According to MACE-MPA-0 (machine-learned potential), Cu₂SnBi (space group P3̄m1, #164) (remark: without LO-TO splitting) has an ω_max(Γ) of 185 1/cm.
At the DFT-r2SCAN level, YAu₆Al (space group C2/m, #12) (remark: without LO-TO splitting) shows an ω_max(Γ) of 278 1/cm.
According to DFT-PBEsol, SrPbSe₂ (space group P4/mmm, #123) (remark: without LO-TO splitting) has an ω_max(Γ) of 156 1/cm.
At the MEAM (force field) level, FeCo₄Ni₃ (space group R3m, #160) (remark: without LO-TO splitting) shows an ω_max(Γ) of 295 1/cm.